Computed values

We ran ωB97M-V//r2SCAN+rVV10 on the reaction O-SiMe2(NMe2)* + O3 → O-SiMe(NMe2)(OOOMe)* (oxidant's insertion; following O-H* + SiMe2(NMe2)2 → O-SiMe2(NMe2)* + HNMe2; the grafted Si is bonded to one O of the surface) on silanol-terminated SiO2(101) in the α-cristobalite structure, αOH = 4.9 OH/nm² (single silanols only) (1.63 nm² slab cell) (remark: not checked against measurements) and found that its reaction energy (from the separated reactants to the product) is -3.15 eV.

When the reaction of adsorbed cyclo[CH(O)CH2CH2CHCHCH2CH2CH] with adsorbed O to adsorbed cyclo[CCH(O)CH2CH2CHCHCH2CH2] and OH on Rh(100) is calculated with optB88-vdW//rev-vdW-DF2 (remark: not checked against measurements), the reaction energy (each species adsorbed separately) is -0.71 eV.

We ran r2SCAN on r2SCAN+rVV10 geometries on the reaction Ge-Ge + HCl → Ge-Cl + H-Ge of one molecule with one Ge-Ge bond in a-GeSe (at one 2.52 Å bond picked as typical, with the attacked Ge bonded to 4 Ge, and the leaving Ge to 2 Se and 2 Ge at angles of 85°, 114° and 120° to the bond) (remark: the same calculation in r2SCAN+rVV10 missed its lab check on reaction energies; a learned potential made the glass; other bonds change too) and found that its reaction energy (from the free gas and the empty glass, negative if favourable) is 1.56 eV.

When the reaction W((CH3)3CN)2(N(CH3)2)2* → W(CH3C(CH2)(CH3)N)((CH3)3CN)(N(CH3)2)2* + H* on Si-terminated tetragonal WSi2(112) is calculated with r2SCAN+rVV10//rev-vdW-DF2 (remark: this method puts whole depositions too far uphill), the reaction energy (each species adsorbed separately) is -0.66 eV.

When the reaction CO2* → CO* + O* on Ru/Si-terminated CsCl-type RuSi(110) precovered with 6.2 CO per nm² (simulation cell of 0.97 nm² in the surface plane) is calculated with r2SCAN+rVV10//rev-vdW-DF2 (remark: not checked against measurements), the reaction energy (each species adsorbed separately) is -1.01 eV.

We ran optB88-vdW//rev-vdW-DF2 on the reaction CH3N(CH)CHCH* → CH3NCH* + C2H2* on Co/Si-terminated CoSi2(110) (remark: not checked against measurements) and found that its reaction energy (each species adsorbed separately) is -0.45 eV.

We ran r2SCAN+rVV10//rev-vdW-DF2 on the surface step NH3* + F* → NH2* + HF* on the Si/Ti-terminated (131) surface of C54 TiSi2, indexed with a < b < c (remark: not checked against measurements) and found that its reaction energy (each species adsorbed separately) is 1.57 eV.

When the reaction CH3OH* → CH3O* + H* on Mo(110) precovered with 12.5 CO per nm² (1.12 nm² cell) is calculated with r2SCAN+rVV10//rev-vdW-DF2 (remark: not checked against measurements), the reaction energy (each species adsorbed separately) is -1.31 eV.

We ran optB88-vdW//rev-vdW-DF2 on N2H4* dissociation to NH2NH* + H* on F/Ru(0001) with 11.8 F atoms/nm² (simulation cell of 1.02 nm² in the surface plane) (remark: not checked against measurements) and found that its reaction energy (each species adsorbed separately) is 1.16 eV.

When the elementary step *SiH → *H + *Si on Ir(100) is calculated with RPBE//rev-vdW-DF2 (remark: not checked against measurements), the reaction energy (each species adsorbed separately) is -0.04 eV.

When the elementary step Al(CH3)2* → Al(CH3)* + CH3* on the Al-terminated D0₂₃-ZrAl3(110) slab is calculated with optB88-vdW//rev-vdW-DF2 (remark: this method puts whole depositions too far uphill), the reaction energy (each species adsorbed separately) is -0.12 eV.

We ran rev-vdW-DF2//r2SCAN+rVV10 on the etch step (*Si)2(*SiCl)CCl + Cl(g) → (*Si)(*SiCl)CCl2 + *Si• (Cl• breaking the C-Si back bond, from the C side; C in place of the reacting Si atom) on Si(100)-(2×1):Cl with one Cl on each dimer atom (lateral cell area of 1.18 nm²) (remark: not checked against measurements; other bonds change too; without the halogen atom's spin-orbit coupling) and found that its reaction energy (from the separated reactants to the product) is -1.30 eV.

When the surface reaction Hf(NH2)Br2_ads → HfBr2_ads + NH2_ads at the Hf/N-terminated (100) surface of HfN is calculated with rev-vdW-DF2 (remark: this method puts whole depositions too far uphill), the reaction energy (each species adsorbed separately) is 0.52 eV.

When the reaction Si2H6* → 2 SiH3* on Co/Si-terminated CoSi(100) precovered with 1.9 (EtCp) per nm² (1.56 nm² cell) is calculated with RPBE//rev-vdW-DF2 (remark: not checked against measurements; it may split as it lands), the reaction energy (each species adsorbed separately) is -0.16 eV.

We ran HSE06-D3(BJ)//r2SCAN+rVV10 on the etch step *PH2 + *PH → *P + PH3(g) (PH3 forming from PH2 and a neighbouring PH; once the site has reacted with 3 HBr) on bare InP(110) (1.47 nm² cell) (remark: not checked against measurements; other bonds change too; the initial surface may have a lower form; the reference surface relaxed to a lower form) and found that its reaction energy (to the separated products) is 1.94 eV and its reaction energy (to the separated products, at the best site found) is 1.16 eV.

When Cl atom transfer from adsorbed AlCl2I to the Al-terminated Ni2Al3(10-11) surface, leaving AlClI* is calculated with rev-vdW-DF2 (remark: this method puts whole depositions too far uphill), the reaction energy (each species adsorbed separately) is 0.03 eV.